First-principles data

r2SCAN run on Sc2C3N6 (space group R-3c), Fe_{i} defect finished: binding energy for single-Fe insertion = -3.14 eV, partial atomic volume of a single added Fe atom = -16.7 Å3, change in total magnetic moment of the cell on adding one Fe atom = 2 μ_B
r2SCAN run on K2Cs2TeO5 (space group P42/mnm), Fe_{i} defect (remark: with the framework broken) finished: binding energy for single-Fe insertion = -1.08 eV
r2SCAN run on Mg15Th (space group P-6m2), Fe_{i} defect (remark: for that concentration alone, with the framework broken) finished: binding energy for single-Fe insertion = -1.39 eV
r2SCAN run on MgB7 (space group Imma), Fe_{i} defect finished: binding energy for single-Fe insertion = -2.27 eV, partial atomic volume of a single added Fe atom = 8.7 Å3, change in total magnetic moment of the cell on adding one Fe atom = 2 μ_B
r2SCAN run on Y2Ba2O5 (space group C2/m), Fe_{i} defect (remark: for that concentration alone, with the framework broken) finished: binding energy for single-Fe insertion = -3.32 eV
r2SCAN run on BeZnGe2N4 (space group I-4), Fe_{i} defect (remark: with the framework broken) finished: binding energy for single-Fe insertion = -5.36 eV
r2SCAN run on MnP-type IrSi (space group Pnma), Fe_{i} defect finished: binding energy for single-Fe insertion = -1.22 eV, partial atomic volume of a single added Fe atom = 15.7 Å3, change in total magnetic moment of the cell on adding one Fe atom = 1.78 μ_B
OFR2 run on ζ-Ti4N3, Fe_{i} defect finished: binding energy for single-Fe insertion = -2.48 eV, partial atomic volume of a single added Fe atom = 12.3 Å3, change in total magnetic moment of the cell on adding one Fe atom = 0.00 μ_B
r2SCAN run on orthorhombic Mo3Lu2O12, Fe_{i} defect finished: binding energy for single-Fe insertion = -2.24 eV, partial atomic volume of a single added Fe atom = -1.4 Å3, change in total magnetic moment of the cell on adding one Fe atom = 4 μ_B
r2SCAN run on alpha-SrSiO3, Fe_{i} defect finished: binding energy for single-Fe insertion = -4.67 eV, partial atomic volume of a single added Fe atom = 6.3 Å3, change in total magnetic moment of the cell on adding one Fe atom = 4 μ_B
LDA run on AlTi4C3 (space group P63/mmc), Fe_{i} defect finished: binding energy for single-Fe insertion = -1.29 eV, partial atomic volume of a single added Fe atom = 3.5 Å3, change in total magnetic moment of the cell on adding one Fe atom = 0.00 μ_B
r2SCAN run on Cr5N6 (space group P63/mcm), Fe_{i} defect (remark: may include the filling of a band) finished: binding energy for single-Fe insertion = -0.83 eV